Calculated properties

r2SCAN+rVV10 gives a loss peak (mostly the O-H stretch of weakly hydrogen-bonded OH bonded to Si; the higher in wavenumber of 2 such) in the infrared difference spectrum (after less before, reacting groups only, field normal to the surface, 20 cm-1 line width) of the step O-H* + Hf(MeCp)2Me(OMe) → O-Hf(MeCp)Me(OMe)* + MeCpH on α-cristobalite SiO2(101) with 4.9 single silanols per nm² (1.6 nm² cell) (remark: not checked against measurements; the product may have lower forms) an IR intensity loss per cell (equivalent single line of the same peak height) of 8.9 km/mol.
r2SCAN+rVV10 predicts that a loss peak (mostly the C-H stretch of CH3 bonded to Ru and Si) in the infrared difference spectrum (after less before, reacting groups only, field normal to the surface, 20 cm-1 line width) of the step SiMe3* → SiMe2* + Me* (earlier: SiMe3(NMe2) dissociates at its bond to NMe2) on bare Ru(0001) surface (cell area 1.0 nm²) (remark: not checked against measurements; the product may have lower forms) has an IR intensity loss per cell (equivalent single line of the same peak height) of 1.7 km/mol.